DFT (r2SCAN) predicts that La2Fe2C3 (C2/m) (remark: With all its spins parallel, the crystal lies 112 meV per spin above this order in r2SCAN, which is far less than in the model. So its spins don't follow the model, and none of these values can be relied on) has a ⟨μ_spin(Fe)⟩ including induced moments of 1.74 Bohr magnetons. DFT (r2SCAN) predicts that strontium bismuth manganese oxide (SrBiMn2O6) (I4mm, no. 107) has a ⟨μ_spin(Mn)⟩ including induced moments of 3.49 Bohr magnetons. DFT (r2SCAN) gives rubidium zinc ruthenium fluoride (Rb2Zn3RuF12) (R-3m, no. 166) a ⟨μ_spin(Ru)⟩ including induced moments of 2 Bohr magnetons. r²SCAN+U+rVV10 predicts that rubidium magnesium manganese chloride (RbMgMnCl6) (C2, no. 5) has a ⟨μ_spin(Mn)⟩ including induced moments of 4 Bohr magnetons. DFT (r2SCAN) predicts that lithium aluminum chromium sulfide (LiAlCr4S8) (F-43m, no. 216) has a ⟨μ_spin(Cr)⟩ including induced moments of 3 Bohr magnetons. r²SCAN+U gives MnTi2SbO8 (Cmmm, no. 65) a ⟨μ_spin(Mn)⟩ including induced moments of 4 Bohr magnetons. r²SCAN+rVV10 gives rubidium gadolinium magnesium selenide (RbGdMgSe3) (Cmcm, no. 63) a ⟨μ_spin(Gd)⟩ including induced moments of 7 Bohr magnetons. r²SCAN+U predicts that hafnium tungsten oxide (HfWO4) (Cmmm, no. 65) has a ⟨μ_spin(W)⟩ including induced moments of 2 Bohr magnetons. DFT (r2SCAN) gives Sc2MnCuC (P4/mmm) a ⟨μ_spin(Mn)⟩ including induced moments of 2.49 Bohr magnetons. DFT (r2SCAN) gives Fr3FeH6 (Fm-3m) a ⟨μ_spin(Fe)⟩ including induced moments of 1 Bohr magnetons. DFT (r2SCAN) gives silver nickel neptunium oxide (AgNiNpO6) (P-31c, no. 163) a ⟨μ_spin(Ag)⟩ including induced moments of 0.97 Bohr magnetons and a ⟨μ_spin(Ni)⟩ including induced moments of 1.19 Bohr magnetons. r²SCAN+U gives CaEuPBr (R3m, no. 160) a ⟨μ_spin(Eu)⟩ including induced moments of 6.98 Bohr magnetons. r²SCAN+U gives LiNiGeO4 (Imma, no. 74) a ⟨μ_spin(Ni)⟩ including induced moments of 1 Bohr magnetons. r²SCAN+U predicts that LaMgCrSnO6 (Pc, no. 7) has a ⟨μ_spin(Cr)⟩ including induced moments of 3 Bohr magnetons. r²SCAN+U gives barium copper molybdenum oxide (Ba2CuMoO6) (C2, no. 5) a ⟨μ_spin(Cu)⟩ including induced moments of 1 Bohr magnetons. DFT (r2SCAN) predicts that copper zinc iridium oxide (Cu2ZnIrO6) (P1, no. 1) has a ⟨μ_spin(Ir)⟩ including induced moments of 2.08 Bohr magnetons. DFT (r2SCAN) gives intermetallic ScHf2Co (Cmcm, no. 63) a ⟨μ_spin(Sc)⟩ including induced moments of 0.32 Bohr magnetons and a ⟨μ_spin(Co)⟩ including induced moments of 0.04 Bohr magnetons. DFT (r2SCAN) gives nickel platinum antimonide (NiPt6Sb) (Fmmm, no. 69) a ⟨μ_spin(Ni)⟩ including induced moments of 1.24 Bohr magnetons. r²SCAN+U+rVV10 predicts that magnesium manganese bromide (Mg2MnBr6) (P-31m, no. 162) has a ⟨μ_spin(Mn)⟩ including induced moments of 5 Bohr magnetons. r²SCAN+U predicts that NaEuRhH6 (F-43m) has a ⟨μ_spin(Eu)⟩ including induced moments of 7 Bohr magnetons. DFT (r2SCAN) predicts that Ca2NiRhO6 (C2/m) has a ⟨μ_spin(Ni)⟩ including induced moments of 1.71 Bohr magnetons and a ⟨μ_spin(Rh)⟩ including induced moments of 2.56 Bohr magnetons. r²SCAN+rVV10 predicts that potassium tantalum bromide (K2TaBr6) (P21/c, no. 14) has a ⟨μ_spin(Ta)⟩ including induced moments of 1 Bohr magnetons. DFT (r2SCAN) gives Sr2FeO3Br (P4/nmm, no. 129) a ⟨μ_spin(Fe)⟩ including induced moments of 4.72 Bohr magnetons. r²SCAN+U gives strontium chromium titanium oxide (Sr3CrTi2O9) (C2/m, no. 12) a ⟨μ_spin(Cr)⟩ including induced moments of 2 Bohr magnetons. r²SCAN+U gives magnesium iron aluminum oxide (MgFeAlO4) (Imma, no. 74) a ⟨μ_spin(Fe)⟩ including induced moments of 5 Bohr magnetons. DFT (r2SCAN) gives calcium manganese tungsten nitride (Ca2MnWN4) (Pmn21, no. 31) a ⟨μ_spin(Mn)⟩ including induced moments of 4.9 Bohr magnetons. r²SCAN+U+rVV10 predicts that magnesium titanium iodide (MgTiI4) (P2/m, no. 10) has a ⟨μ_spin(Ti)⟩ including induced moments of 2 Bohr magnetons. DFT (r2SCAN) predicts that FeMoO4F (C2/c) has a ⟨μ_spin(Fe)⟩ including induced moments of 4.89 Bohr magnetons. DFT (r2SCAN) predicts that copper gallium oxide (Cu6GaO8) (Fm-3m, no. 225) has a ⟨μ_spin(Cu)⟩ including induced moments of 0.70 Bohr magnetons. r²SCAN+U gives barium iron zirconium oxide (Ba3Fe2ZrO8) (P-3m1, no. 164) a ⟨μ_spin(Fe)⟩ including induced moments of 5 Bohr magnetons. DFT (r2SCAN) predicts that yttrium manganese cobalt carbide (YMnCoC2) (I-4m2, no. 119) (remark: With all its spins parallel, the crystal lies 6.6 meV per spin above this order in r2SCAN, which is far less than in the model. So its spins don't follow the model, and none of these values can be relied on) has a ⟨μ_spin(Mn)⟩ including induced moments of 0.96 Bohr magnetons and a ⟨μ_spin(Co)⟩ including induced moments of 0.21 Bohr magnetons. r²SCAN+U+rVV10 predicts that CuMoTeO6 (P21212) has a ⟨μ_spin(Cu)⟩ including induced moments of 1 Bohr magnetons.